DFT results

At the DFT (r2SCAN) level, a rhombohedral ZnBa3O4(0001) slab in R-3c (remark: may be polar) shows a surface energy γ of 0.75 J/m^2.

According to r2SCAN+rVV10, the (105) surface of AgCdZnAlS4 in I-4 has a surface energy γ of 0.76 J/m^2.